How well do first-principles methods describe Y3CuGeS7 (P63)?

Lattice constant a
- calculated, HSE06: 9.842 Å
- measured: 9.835 Å (hexagonal)

Density
- calculated, r²SCAN: 4.24 g/cm³
- calculated, r2SCANh: 4.25 g/cm³
- measured: 4.314 g/cm³ (hexagonal, calculated from lattice parameters, X-ray diffraction)

Lattice constant c
- calculated, HSE06: 5.812 Å
- measured: 5.765 Å (hexagonal)

Band gap
- calculated, DD-r2SCANH with spin-orbit coupling: 3.04 eV
- calculated, HSE06: 2.86 eV
- calculated, r2SCANh: 2.81 eV
- calculated, r²SCAN: 2.13 eV
- measured: 2.12 eV (hexagonal, approximate)